Calculated properties

Q: What does band alignment in G0W0 (on r2SCAN's bands) give for the (10-12) surface of Pb3TeSe2 in P-3m1 (remark: about 0.5 eV more on a face of like energy)?
A: The G0W0 conduction band offset relative to GaAs for the most stable surface is -0.07 eV.